DFT results

When a nanosheet of orthorhombic chromium(III) oxychloride (CrOCl) (Pmmn) (2-layer) is calculated with PBEsol+U, the conduction band minimum below the vacuum level is 5.20 eV.

When neutral Se_{Te} in trigonal ordered MgS0.5Se0.25Te0.25 (P3m1) (relative to the pure elements, supercell of 32 atoms) is calculated with DFT-PBE, the defect formation energy is -0.98 eV.

When monoclinic RuCoGeSi (P21) is calculated with SevenNet-l3i5 (machine-learned potential), the lowest optical phonon frequency at Γ (imaginary shown as negative) is 102.9 1/cm.

We ran PBE+D3(BJ) on a nanosheet of monoclinic ordered Sn0.5Ge0.5SSe (Pm) (2-layer) and found that its average nearest-neighbor distance ⟨dNN⟩ is 2.525 angstrom, its thickness between the outermost atoms is 8.900 angstrom and its average interlayer distance d is 5.868 angstrom.